thermally driven ALD of Rh on Rh(111) with rhodium 2,4-pentanedionate, Rh(C5H7O2)3, followed by H2O, doses: 10 Pa for 2 s then 100 Pa for 10 s, with 5 s purges, acac: acetylacetonate
functional: a mean-field microkinetic model on rev-vdW-DF2 (worse than guessing on published processes)
remark: this model missed its lab check; the model has no sink for the precursor's carbon, so any that stays limits growth; self-limited growth
net Rh GPC at 300 °C: 0.74 atoms/nm²
net Rh GPC at 400 °C: 0.81 atoms/nm²

three-step Rh(CH2CHCH2)(CO)2/SiH4/H2 thermal ALD process for RhSi on Si-terminated RhSi(011) (MnP type, b < a < c setting), doses: 10 Pa for 2 s then 100 Pa for 10 s then 100 Pa for 10 s, with 5 s purges
functional: a mean-field microkinetic model on rev-vdW-DF2 (worse than guessing on published processes)
remark: this model missed its lab check; growth from the precursor alone may be false; the model has no sink for the precursor's carbon, so any that stays limits growth; no growth of RhSi, with solid SiC favoured; that may be false, as this functional puts deposition too far uphill; not yet steady
net Rh GPC at 100 °C: 0.00 atoms/nm²
net Si GPC at 100 °C: 0.00 atoms/nm²